First-principles data

compound & symmetry & case & functional & remark & electron affinity χ [eV] \\
\hline
RhSeI & P21/m & sheet, 2 layers & HSE06+D3 & - & 3.93 \\
BaAgBiSe3 & P21/m & (010) surface, 8.5 Å film & SCAN+rVV10 & - & 3.43 \\
silver zinc phosphate (AgZnPO4) & I-4, tetragonal & (100) surface plane, slab thickness = 7.7 Å & SCAN+rVV10 & - & 4.68 \\
orthorhombic perovskite scandium chromite & - & (001) surface plane, slab thickness = 5.0 Å & HISS & not the ground state & 2.83 \\
rhombohedral barium bismuth oxide & R-3, rhombohedral & (11-20) surface plane, slab thickness = 9.3 Å & PBEsol & - & 4.65 \\
Rb2NaIrBr6 & P-3m1, trigonal & (10-10) surface plane, slab thickness = 12.7 Å & PBEsol & - & 3.03 \\
Pb4S2SeTe & C2/m & (100) surface, 7.0 Å film & LDA & - & 4.88 \\
Ruddlesden–Popper NaLaTiO4 & - & (100) surface plane, slab thickness = 7.5 Å & HSE12s & - & 1.24 \\
ZnSeF & C2, monoclinic & (100) surface plane, slab thickness = 17.0 Å & HSE06 & - & 3.98 \\
CsAuSe2S & C2/c, monoclinic & (001) surface plane, slab thickness = 10.6 Å & optB88-vdW & - & 3.39 \\
strontium diiodide (SrI2) & R-3m, rhombohedral & nanosheet, N = 2 layers & mBEEF & - & 2.47 \\
La3CuO6 & P2/m, monoclinic & (110) surface plane, slab thickness = 6.3 Å & PBEsol & - & 4.22 \\